Compound & Symmetry & Case & Method & Remark & Result \\
\hline
reaction Ti(CH3)2Cp2(g) + Si2H6(g) → TiSi2(s) + 4 CH3CCH(g) + 3 H2(g) & - & - & ωB97M-V with measured sublimation enthalpies and rev-vdW-DF2's formation energy of the solid & this method missed its lab check & reaction enthalpy ΔH at T = 298 K 4.65 eV \\
H-terminated Si(110) (one H per surface Si atom) & - & etch step (*Si)(*SiH)Si(OH)2 + H2O(g) + NH3(g) → (*SiH)Si(OH)3 + *SiH + NH3(g) (H2O breaking the Si-Si back bond, with NH3 as the proton's relay; once the site has reacted with 1 H2O), 1.25 nm² surface cell & HSE06-D3(BJ)//r2SCAN+rVV10 with a CCSD(T) cluster correction & not checked against measurements & pre-reaction coadsorption energy of the two molecules (negative values indicate binding) -0.89 eV; reaction energy from separated reactants to separated products -1.55 eV; relative energy of the adsorbed product state (separated reactants = 0) -1.63 eV; energy required to desorb the volatile reaction product 0.08 eV \\
hydroxylated α-cristobalite SiO2(101) with 4.9 single silanols per nm² & - & reaction O-Hf(C5H5)2Me* + H2O → O-Hf(C5H5)2(OH)* + CH4 (co-reactant's ligand exchange; following O-H* + HfCp2Me2 → O-Hf(C5H5)2Me* + CH4; the grafted Hf is bonded to one O of the surface), 1.63 nm² surface cell & transition-state theory on HSE06-D3(BJ)//r2SCAN+rVV10 & r2SCAN+rVV10 missed its lab check on barriers; the saddle may be that of another motion & log10 of the rate constant in s⁻¹ from the adsorbed state at 300 °C 3.4; log10 of the rate constant in s⁻¹ from the adsorbed state at 400 °C 4.8 \\
Ir(111) surface with a 1/4 ML (2×2) oxygen overlayer in fcc hollow sites & - & reacted SnCl4 (split into ClSn (on Ir) and 3 × Cl (on Ir)), surface concentration Γ = 0.98 nm⁻² & r2SCAN on r2SCAN+rVV10 geometries & other products may be lower & surface work function in the presence of the adsorbate 6.15 eV \\
rearranged form of amorphous Al2O3 with F & - & one impact of a neutral 35 eV Ar atom, incident along the normal, aimed at a point 0.1 Å from the middle of the widest gap between the top atoms, on a line that passes 0.39 Å from Al 1.4 Å below the top and 1.55 Å from O 0.9 Å below the top, slab at 0 K, at the moment of the greatest force on the projectile & r2SCAN & not checked against measurements; one trajectory, not a mean; a learned potential made the glass & E_pot relative to the resting slab plus the isolated projectile 18.55 eV \\
post-reaction complex of the ligand exchange WHCl5 + AlH3 → WH2Cl4 + AlH2Cl in the gas phase & - & singlet state & ωB97M-V//ωB97X-D3(BJ) & not checked against measurements & ΔH(298 K) relative to separated reactants -227.5 kJ mol⁻¹ \\
4H-carborundum & - & Re at the C position, 4H structure, C(k) site, net charge +1, spin 2S = 2, Re off-center after relaxation, free-carrier scattering omitted, 1E20 defects/cc, isotropic average & PBEsol (partly with r2SCAN force constants) + T-matrix and Boltzmann transport & the same calculation in r2SCAN missed its lab check on dopants that give free carriers; the defect's scattering is probably a little low; leaves out scattering by the defect's spin or reorientation; from a small supercell, whose images affect the defect strongly & phonon thermal conductivity at room temperature with mean free paths limited to 20 nm by boundary scattering 21.2 W m⁻¹ K⁻¹; phonon thermal conductivity at room temperature with mean free paths limited to 100 nm by boundary scattering 38.9 W m⁻¹ K⁻¹; phonon thermal conductivity at room temperature with mean free paths limited to 1000 nm by boundary scattering 55.6 W m⁻¹ K⁻¹ \\
hexagonal AlTi2N & P6_3/mmc & vacancy-assisted vanadium migration, substituting for Al, as a complex with a vacant Al site & optB86b-vdW on r2SCAN geometries & - & magnetic moment of V in the lowest-energy state 0.48 μB \\
a-InGaZnO (In:Ga:Zn = 3:1:1) & - & In atom (with a share of the trapped electrons; neighbours O at 2.10, 2.13, 2.21 and 2.22 Å; nearest metal Zn at 3.00 Å; 1.62 Å from the defect) at an O vacancy (charge 0; the missing O was bonded to 2 In and 2 Zn; nearest metals In at 1.6 Å, In at 1.8 Å, Zn at 2.3 Å, Zn at 2.5 Å and Zn at 3.2 Å) & HSE06 ΔSCF on r2SCAN geometries & not checked against measurements; a learned potential made the glass; includes a lasting rearrangement of the glass & EB(In 3d) − ⟨EB(In 3d, defect-free film)⟩ -0.45 eV \\
amorphous gallium zinc oxide with an atomic Ga:Zn ratio of 2:1 & - & O atom (bonded to 2 Ga and 1 Zn at 1.86 to 1.94 Å), non-defective cell, melt-quench realization 5 & HSE06 on r2SCAN geometries & such values missed their lab check; a learned potential made the glass & ¹⁷O QCC (C_Q) 6.12 MHz \\
AlH(CH3)2I adsorbed on Al/Cu-terminated θ-CuAl2(101) & - & - & rev-vdW-DF2 & this method missed its lab check; a bond is so stretched that an adsorbate may be little more than its pieces; some starts fell apart, so it may be short-lived & energy of formation from Al(s), CH4(g), HI(g) and H2(g) -1.29 eV \\
Si–O bond cleavage in SiF3-OSiH3 (a cluster model of SiO2) by F⁻ in aqueous solution & - & 3 additional explicit water molecules, 1 M etchant, associative mechanism & r2SCAN-D4/SMD//B3LYP-D4 & this method missed its lab check; the change with temperature is unreliable & common logarithm of the transition-state theory (TST) rate per bond per second in 1 molar etchant at 80 °C 7.8 \\
amorphous In-Zn oxide (In:Zn = 2:1) & - & O atom (bonded to 3 In and 1 Zn; 3.94 Å from the defect) at an O vacancy (charge 0; the missing O was bonded to 3 In; nearest metals In at 1.6 Å, In at 2.0 Å, In at 2.4 Å, Zn at 3.1 Å and In at 3.5 Å) & r2SCAN & such values missed their lab check; a learned potential made the glass & ¹⁷O QCC (C_Q) 1.74 MHz; electric-field-gradient (EFG) asymmetry η 0.81 \\
diffusion of subsurface O toward the Si/Ti-terminated TiSi(210) surface & - & axes b < c < a, the most weakly bound atom of an adsorbed layer of 5.1 O atoms/nm² (5 per cell), with the others left on the surface, from its most stable site 2.15 to 4.3 Å deep to that up to 2.15 Å deep & BEEF-vdW on rescaled rev-vdW-DF2 geometries & not checked against measurements; not the effective barrier, as the route passes a lower minimum that would trap the atom & transition-state energy relative to the initial state, excluding zero-point energy 0.66 eV \\
bismuth adatom on palladium (100) & - & - & transition-state theory on r2SCAN+rVV10 with PBEsol's prefactor & this method missed its lab check on barriers; the slab's magnetism may be an artefact & jump rate per path along the easiest diffusion direction at 25 °C 9.1e-06 s⁻¹; jump rate per path along the easiest diffusion direction at 100 °C 0.028 s⁻¹; jump rate per path along the easiest diffusion direction at 250 °C 260 s⁻¹; jump rate per path along the easiest diffusion direction at 400 °C 42000 s⁻¹ \\
uncovered (010) surface of beta-phase Ga2O3 & - & etch step CH3F(g) → CH3 (on 1 O) + F (on 2 Ga), with the surface's Ga-O parted (CH3F breaking its C-F bond), 1.37 nm² surface cell & r2SCAN+rVV10 & not checked against measurements; the surface is metastable, as it has a lower form & activation energy from the adsorbed state 1.44 eV; relative TS energy (separated reactants = 0) 0.55 eV; reverse activation energy 2.66 eV \\
hydroxylated (-111) face of monoclinic-phase HfO2 bearing 2.3 terminal and 2.3 bridging OH groups per square nanometer & - & surface O atom (bonded to 3 Hf, and to W of the adsorbate; 1.4 Å below the adsorbate-free surface's top heavy atom) beside the adsorbed product of the step O-W(NtBu)2(NMe2)* + H2O → O-W(NtBu)2(OH)* + HNMe2 (earlier: W(NtBu)2(NMe2)2 binds at O-H and loses NMe2 as HNMe2), surface concentration Γ = 0.76 nm⁻² & HSE06 ΔSCF on r2SCAN+rVV10 geometries & its lab check passed, but had no case like this; the product may have lower forms & O 1s core-level binding energy (CLBE, from the surface's pre-adsorption vacuum level, aligned to one measured peak) 535.38 eV; O 1s BE shift from the substrate signal 0.19 eV \\
amorphous indium gallium oxide with an atomic In:Ga ratio of 1:2 & - & O atom (bonded to 1 In and 2 Ga; 2.96 Å from the defect) at an O vacancy holding two H (charge +2; as one H on metal and a hydroxyl; the missing O was bonded to 2 In and 1 Ga; nearest metals Ga at 1.9 Å, In at 2.3 Å, In at 2.4 Å, In at 3.4 Å and Ga at 3.5 Å) & LAK on r2SCAN geometries & such values missed their lab check; a learned potential made the glass; includes a lasting rearrangement of the glass & ¹⁷O QCC (C_Q) 5.25 MHz \\
MoCl5 on the bare AlN(10-10) surface & - & coverage 1.08 per nm², reacted: split into MoCl4 (on Al and N) and Cl (on Al), 1 Mo-Cl bond opened & RPBE-D3//r2SCAN+rVV10 & not checked against measurements; other products may be lower & ΔE_ads, reactive, from the gas phase (exothermic < 0) -6.40 eV \\
gallium(III) nitride & - & F-Zn pair (F_{i}–Zn_{Ga}), charge -1, Cs symmetry, local vibrational mode: the 5th highest of 6, in a phonon gap & r2SCAN & - & modal KE fraction (N neighbour, 2.20 Å from defect F) 0.60; fraction of the mode's kinetic energy localized on the defect's F atom 0.27; squared amplitude of the normalized mass-weighted eigenvector on a Ga atom 2.41 Å from the defect F 0.02; squared amplitude of the normalized mass-weighted eigenvector on a Ga atom 2.42 Å from the defect F 0.02; tilt of the defect F atom's oscillation direction away from the c-axis 43 ° \\
elementary step HCOOH* → HCO* + OH* over Mo(110) in the presence of 2.7 preadsorbed N(CH3)2 species per nm² & - & surface cell area 1.12 nm² & RPBE//rev-vdW-DF2 & any barrier to entering the layer is left out & apparent activation energy relative to the gas-phase reactant -0.28 eV \\
the reaction Zr(N(CH3)2)4* → Zr(N(CH3)2)3* + N(CH3)2* on Al-terminated D023-ZrAl3(110) & - & - & harmonic transition-state theory on r2SCAN+rVV10//rev-vdW-DF2 & the same calculation in rev-vdW-DF2 missed its lab check on barriers & log10 of the forward rate coefficient in s⁻¹ at 200 °C 11.5; log10 of the forward rate coefficient in s⁻¹ at 300 °C 11.7; log10 of the forward rate coefficient in s⁻¹ at 400 °C 11.9; 300 °C reverse rate constant per site at unit coverages, log10(k/s⁻¹) 0.2; base-10 logarithm of the reactive sticking coefficient at 300 °C 0.0 \\
low-density amorphous InGaZnO4 (5.24 g/cm³) & - & O atom (neighbours Ga at 1.85 Å (which has 4 O), Ga at 1.93 Å (5 O), Zn at 2.12 Å (4 O), In at 2.25 Å (6 O); 3.6 Å from the defect) at an O vacancy (charge 0; the missing O was bonded to 2 In and 1 Ga; nearest metals In at 1.7 Å, In at 1.8 Å, Ga at 2.2 Å, Ga at 2.9 Å and In at 3.4 Å), convolved with a 1 eV broadening function, energies calibrated on the observed peak of ZnO & r2SCAN with half a core hole & not checked against measurements; a learned potential made the glass & O K-edge XANES peak height (absolute cross section, peak 1 of 3) 0.83 Mb; absolute height of the 2nd of 3 peaks in the oxygen K-edge absorption spectrum 1.10 Mb; O K-edge XAS peak height (absolute cross section, 3rd of 3 peaks) 1.04 Mb \\
rhombohedral lanthanum aluminum oxide & - & vacancy-Hf pair (V_{Al}–Hf_{Al}), charge -2, atom: O with 1 Hf at 1.96 Å and 4 La at 2.36 to 2.96 Å, 1.9 Å from the defect & HSE06 ΔSCF on r2SCAN geometries & such values missed their lab check & O 1s binding energy shift with respect to the pristine bulk -0.79 eV \\